Simulation summary

With DD-RSH-CAM, we obtain for Ga substituting for Y in YAG garnet a shortest Ga–O separation, defect charge 0 of 1.94 angstrom, a magnitude of the Ga displacement from its lattice site for defect charge 0 of 0.67 angstrom, a shortest Ga–O separation, defect charge -2 of 2.48 angstrom and a magnitude of the Ga displacement from its lattice site for defect charge -2 of 0.01 angstrom.
Calculations on Ga on Ti's site in cubic SrTiO3 (space group Pm-3m) with DD-RSH-CAM (remark: this charge state isn't settled) yield a shortest Ga–O separation, defect charge +1 of 1.84 angstrom, a magnitude of the Ga displacement from its lattice site for defect charge +1 of 0.30 angstrom, a shortest Ga–O separation, defect charge -1 of 1.99 angstrom and a magnitude of the Ga displacement from its lattice site for defect charge -1 of 0.00 angstrom.
With r²SCAN, we obtain for Ga on Ti's site in tetragonal PbTiO3 (space group P4mm) (remark: this charge state isn't settled) a shortest Ga–O separation, defect charge +1 of 1.89 angstrom and a magnitude of the Ga displacement from its lattice site for defect charge +1 of 0.10 angstrom.